DFT results

r2SCAN+U gives monoclinic MgMnV2O6 (#15) an effective density of valence states at 300 K of 9.4e+19 per cm³, a distance to the next valence band of its spin of 0.10 eV and a distance to the valence top of the other spin of 2.69 eV.
r2SCAN+rVV10 predicts that orthorhombic RbHgPuS3 (#63) has an effective density of valence states at 300 K of 9.2e+19 per cm³, a distance to the next valence band of its spin of 0.00 eV and a distance to the valence top of the other spin of 1.59 eV.
r2SCAN gives trigonal Rb3EuV2O8 (#164) an effective density of valence states at 300 K of 8.7e+20 per cm³, a distance to the next valence band of its spin of 0.00 eV and a distance to the valence top of the other spin of 0.37 eV.
r2SCAN gives monoclinic CsEuP4O12 (#14) an effective density of valence states at 300 K of 5.3e+20 per cm³, a distance to the next valence band of its spin of 0.00 eV and a distance to the valence top of the other spin of 0.20 eV.
r2SCAN+U predicts that triclinic CuCr2O6 (#2) has an effective density of valence states at 300 K of 6.7e+19 per cm³, a distance to the next valence band of its spin of 0.28 eV and a distance to the valence top of the other spin of 0.74 eV.
r2SCAN+U gives Na2CoU2(C2O4)6·4H2O (P-1) an effective density of valence states at 300 K of 4.8e+20 per cm³, a distance to the next valence band of its spin of 0.01 eV and a distance to the valence top of the other spin of 0.73 eV.
r2SCAN+U gives KCo(CO3)(PO4) (P-1) an effective density of valence states at 300 K of 2.4e+20 per cm³, a distance to the next valence band of its spin of 0.04 eV and a distance to the valence top of the other spin of 0.10 eV.
r2SCAN+rVV10 predicts that trigonal AgUBr6 (#162) has an effective density of valence states at 300 K of 2.4e+20 per cm³, a distance to the next valence band of its spin of 0.00 eV and a distance to the valence top of the other spin of 0.03 eV.
r2SCAN predicts that monoclinic CaMgAmNbO6 (#7) has an effective density of valence states at 300 K of 1e+20 per cm³, a distance to the next valence band of its spin of 0.11 eV and a distance to the valence top of the other spin of 2.17 eV.
r2SCAN gives monoclinic Li4PdCrO6 (#5) an effective density of valence states at 300 K of 5.9e+20 per cm³, a distance to the next valence band of its spin of 0.04 eV and a distance to the valence top of the other spin of 0.56 eV.
r2SCAN+U predicts that monoclinic Ca12Co7FeO24 (#3) has an effective density of valence states at 300 K of 2.1e+20 per cm³, a distance to the next valence band of its spin of 0.03 eV and a distance to the valence top of the other spin of 0.05 eV.
r2SCAN+U gives triclinic Cd2Cr3O8 (#2) an effective density of valence states at 300 K of 1.9e+20 per cm³, a distance to the next valence band of its spin of 0.21 eV and a distance to the valence top of the other spin of 1.00 eV.
r2SCAN+U gives monoclinic Mn6OF11 (#8) an effective density of valence states at 300 K of 2.5e+20 per cm³, a distance to the next valence band of its spin of 0.59 eV and a distance to the valence top of the other spin of 0.73 eV.
r2SCAN+U predicts that monoclinic MgVSiO5 (#9) has an effective density of valence states at 300 K of 2.3e+20 per cm³, a distance to the next valence band of its spin of 0.01 eV and a distance to the valence top of the other spin of 1.40 eV.
r2SCAN+U gives monoclinic BiMnWO6 (#9) an effective density of valence states at 300 K of 4.5e+20 per cm³, a distance to the next valence band of its spin of 0.00 eV and a distance to the valence top of the other spin of 0.32 eV.
r2SCAN+U predicts that triclinic Fe5Ti3O12 (#1) has an effective density of valence states at 300 K of 1e+21 per cm³, a distance to the next valence band of its spin of 0.06 eV and a distance to the valence top of the other spin of 0.04 eV.
r2SCAN+U predicts that orthorhombic Na2MnFeF7 (#74) has an effective density of valence states at 300 K of 2.4e+20 per cm³, a distance to the next valence band of its spin of 0.37 eV and a distance to the valence top of the other spin of 2.90 eV.
r2SCAN+rVV10 predicts that tetragonal Al2AmTe4 (#125) has an effective density of valence states at 300 K of 1.7e+20 per cm³, a distance to the next valence band of its spin of 0.00 eV and a distance to the valence top of the other spin of 1.41 eV.
r2SCAN gives monoclinic La2CrVS6 (#14) an effective density of valence states at 300 K of 6.9e+19 per cm³, a distance to the next valence band of its spin of 0.10 eV and a distance to the valence top of the other spin of 0.44 eV.
r2SCAN+U predicts that eight-layer shifted hexagonal perovskite Ba8CoNb6O24 has an effective density of valence states at 300 K of 2.2e+20 per cm³, a distance to the next valence band of its spin of 0.01 eV and a distance to the valence top of the other spin of 0.40 eV.
r2SCAN+U+rVV10 predicts that trigonal KSrVCl6 (#163) has an effective density of valence states at 300 K of 8.8e+20 per cm³, a distance to the next valence band of its spin of 0.00 eV and a distance to the valence top of the other spin of 0.91 eV.
r2SCAN+U gives triclinic CaY2VO6 (#1) an effective density of valence states at 300 K of 7.8e+20 per cm³, a distance to the next valence band of its spin of 1.43 eV and a distance to the valence top of the other spin of 1.48 eV.
r2SCAN+U predicts that RbMnScF6 (P312) has an effective density of valence states at 300 K of 1.9e+21 per cm³, a distance to the next valence band of its spin of 0.00 eV and a distance to the valence top of the other spin of 2.95 eV.
r2SCAN+U predicts that monoclinic Li5VO4F (#9) has an effective density of valence states at 300 K of 1.6e+21 per cm³, a distance to the next valence band of its spin of 0.00 eV and a distance to the valence top of the other spin of 2.63 eV.